Computed values

[HSE06 on r2SCAN+rVV10 geometries] wurtzite MgO with 1 Zn on Mg sites in a 16-formula-unit supercell, stress-free (remark: not checked against measurements; the wurtzite cell's phonons weren't tested): total energy referenced to the rock-salt polymorph = 89.9 meV per formula unit